manganese monoselenide (space group #194) by PET-OMat-S (machine-learned potential) → bulk elastic modulus 28 GPa
Cd4PTe2Br (space group Pmm2), +2.4% uniaxial strain along [100] by PBE → atomic volume 34.3 Å^3/atom